vacancy-compensated Ca-doped Pca2₁ HfO2, Ca on 6.25% of cation sites and vacancies on 3.12% of O sites ((001) film, -2% biaxial strain, one Hf30Ca2O62 SQS) was studied in DFT-LDA (remark: not checked against measurements), where its cell length a equals 5.086 Å, its b-axis lattice constant equals 4.881 Å and its lattice constant c equals 5.112 Å.

Within DFT-LDA, zinc blende Zn0.67Mg0.33O with Ga on 12.5% of the cation sites and compensating vacancies on 6.25% of the cation sites (stress-free, one quasi-random Zn23Mg16Ga6O48 cell) (remark: not checked against measurements) is found to have a cell length a of 4.497 Å.